Calculated properties

| compound | symmetry | functional | result | experiment |
|---|---|---|---|---|
| BBa2Cl17Zr6 | I4/m, #87 | r2SCAN+rVV10 | density 3.70 g/cm³; energy above competing phases -24 meV/atom; cohesive energy 4.97 eV/atom | - |
| Al2Te5 | C2/m | r2SCAN+rVV10 | density 4.90 g/cm³; energy above competing phases -5 meV/atom; cohesive energy 3.24 eV/atom | - |
| Ga3HfSe3S2 | P3m1 | r²SCAN | density 5.10 g/cm³; energy above competing phases 6 meV/atom; cohesive energy 4.21 eV/atom | - |
| LaOCl (lanthanum oxide chloride) | R-3m, #166 | r²SCAN | density 4.49 g/cm³; energy above competing phases 108 meV/atom; cohesive energy 6.09 eV/atom | LaOCl (PbFCl type, P4/nmm): density = 5.41 g/cm³ (X-ray density from lattice constants, X-ray diffraction) |
| AlC3NaSi2 | P4_2/mmc, #131 | r²SCAN | density 2.86 g/cm³; energy above competing phases 208 meV/atom; cohesive energy 5.28 eV/atom | - |
| Ni9SiTe2 | I4/mmm, #139 | r²SCAN | density 9.34 g/cm³; energy above competing phases 180 meV/atom; cohesive energy 4.29 eV/atom; states at Fermi level 0.78 per eV per atom | - |
| Pt8Zn | P-3m1 | r²SCAN | density 19.91 g/cm³; energy above competing phases 0 meV/atom; cohesive energy 5.40 eV/atom; states at Fermi level 1.25 per eV per atom | - |
| LuNiSn | Pnma, #62 | r²SCAN | density 10.16 g/cm³; energy above competing phases -47 meV/atom; cohesive energy 4.74 eV/atom; states at Fermi level 0.45 per eV per atom | - |
| Ti47VGe47Si | Pm | r²SCAN | density 6.25 g/cm³; energy above competing phases 43 meV/atom; cohesive energy 4.91 eV/atom; states at Fermi level 0.25 per eV per atom | - |
| AlMn2Te4 | Fd-3m, #227 | r²SCAN | density 5.43 g/cm³; energy above competing phases 52 meV/atom; cohesive energy 3.23 eV/atom; states at Fermi level 0.26 per eV per atom | - |
| FHMgO5Pt2 | P6_3/m, #176 | r²SCAN | density 4.96 g/cm³; energy above competing phases 53 meV/atom; cohesive energy 4.43 eV/atom | - |
| Ti2Sb3S4 | P-1 | r2SCAN+D3 | density 4.59 g/cm³; energy above competing phases 23 meV/atom; states at Fermi level 0.27 per eV per atom | - |
| AsInSe3 | P2_1/m, #11 | r2SCAN+rVV10 | density 5.77 g/cm³; energy above competing phases 0 meV/atom; cohesive energy 3.17 eV/atom | - |
| BiO2Y2 | I4/mmm, #139 | r²SCAN | density 6.89 g/cm³; energy above competing phases -62 meV/atom; cohesive energy 6.18 eV/atom; states at Fermi level 0.12 per eV per atom | - |
| Mo2O26W4Y5 | P1, #1 | r2SCAN+U | density 5.49 g/cm³; energy above competing phases 64 meV/atom | - |
| Pd2PtGa | P4/mbm | r²SCAN | density 13.41 g/cm³; cohesive energy 4.66 eV/atom; states at Fermi level 0.633 per eV per atom | - |